Within r2SCAN, BaMg2In2N4 (space group C2/m) is found to have a magnetic moment of 0.0 μ_B/atom. Within HSEsol, hexagonal CdTe (space group P63mc) is found to have a magnetic moment of 0.0 μ_B/atom. Within r2SCAN, CoGe7 (space group P4/mmm) (remark: the magnetic order is undecided) is found to have a magnetic moment of 0.1 μ_B/atom. Within r2SCAN, ZnAlN (space group Cc) is found to have a magnetic moment of 0.0 μ_B/atom.